Computed values

[r²SCAN] Si5C6 (10-12) surface (No. 167): surface energy σ = 2.75 J/m²
[r2SCAN+rVV10] CsNaY3(O2)F9 (P1), (221) surface: surface energy σ = 0.60 J/m²
[r²SCAN] LaY7O12 (21-1) surface (No. 15): surface energy σ = 1.00 J/m²
[r2SCAN+rVV10] Cs2Te (Pnma), (201) surface (remark: perhaps lowered by a distortion): surface energy σ = 0.29 J/m²
[r²SCAN] Mn5Si3-type Zr5Si3 (11-22) surface (No. 193): surface energy σ = 1.91 J/m²
[r²SCAN] Mg4P6N12Te (21-30) surface (No. 186): surface energy σ = 1.27 J/m²
[r²SCAN] Ni4O5 (130) surface (No. 87): surface energy σ = 1.02 J/m²
[r²SCAN] Rb2KAg9Au6 (Pnma), (100) surface, another cut: surface energy σ = 0.57 J/m²
[r²SCAN] DyAlB4 (0001) surface (No. 191): surface energy σ = 2.34 J/m²
[r²SCAN] LiPtRhO4 (103) surface (No. 74) (remark: may be polar): surface energy σ = 1.58 J/m²
[r²SCAN] uvarovite (Ca3Cr2Si3O12), (100) face (remark: may be polar): surface energy σ = 1.67 J/m²
[r2SCAN+rVV10] LaCuSbO (114) surface (No. 129): surface energy σ = 0.96 J/m²
[r²SCAN] Nb5Se4 (310) surface (No. 87): surface energy σ = 0.68 J/m²
[r2SCAN+rVV10] Tl5SrTiNbSe8 (11-1) surface (No. 4): surface energy σ = 0.28 J/m²
[r2SCAN+rVV10] ordered Ga0.5Al0.5As (10-10) surface (No. 156): surface energy σ = 0.81 J/m²
[r²SCAN] Zr3Ru2CuIn3 (30-31) surface (No. 189): surface energy σ = 1.63 J/m²
[r2SCAN+rVV10] bismuth indate (BiInO3) (No. 161), (01-12) face: surface energy σ = 0.92 J/m²
[r2SCAN+rVV10] ordered W0.75Mo0.25 (210) surface (No. 223): surface energy σ = 3.91 J/m²
[r²SCAN] Ag2Se (I4132), (211) surface (remark: perhaps lowered by a distortion): surface energy σ = 0.40 J/m²
[r²SCAN] Hf5Te4 (I4/m), (120) surface: surface energy σ = 0.69 J/m²
[r²SCAN] Al2Ti2SnGeSiO13 (P3), (10-12) surface: surface energy σ = 1.35 J/m²
[r²SCAN] Na2Sn2S3 (Cm), (010) surface: surface energy σ = 0.49 J/m²
[r²SCAN] AuHg2 (I4/mcm), (310) surface: surface energy σ = 0.38 J/m²
[r2SCAN+rVV10] TiSeI (P21/c), (100) surface: surface energy σ = 0.13 J/m²
[r²SCAN] ZrNbAl6 (101) surface (No. 123): surface energy σ = 1.82 J/m²
[r2SCAN+rVV10] Cu3GeS4 (110) surface (No. 215) (remark: perhaps lowered by a distortion): surface energy σ = 0.49 J/m²
[PBEsol] Sr2Y6SbSe7 (100) surface (No. 225): surface energy σ = 0.54 J/m²
[r2SCAN+rVV10] beryllium silicon nitride (BeSiN2) (No. 115), (100) face: surface energy σ = 3.29 J/m²
[r²SCAN] NiPt3Si4 (001) surface (No. 11), spin-paired calculation: surface energy σ = 1.38 J/m²
[r²SCAN] PrReOsSi2 (001) surface (No. 119): surface energy σ = 1.53 J/m²
[r²SCAN] Ge3N4 (I-43d), (310) surface: surface energy σ = 2.31 J/m²
[r²SCAN] HfTa2O6 (P42/mnm), (110) surface: surface energy σ = 1.03 J/m²